Calculated properties

[DFT-LDA] Au8In2Ge [Immm], (001) surface, 11.8 Å film (remark: doubtful): density of states within about 0.2 eV of the Fermi energy = 0.395 states/eV per atom
[WC] Ba2CaTaO6 [C2/m], (010) surface, 11.9 Å film: density of states within about 0.2 eV of the Fermi energy = 0.952 states/eV per atom
[HISS] SnTe2(0001) slab [P-3m1], d_slab = 11.4 Å: density of states within about 0.2 eV of the Fermi energy = 0.189 states/eV per atom
[DFT-LDA] Ti2Mo2CN(010) slab [Imm2], d_slab = 8.4 Å: density of states within about 0.2 eV of the Fermi energy = 0.819 states/eV per atom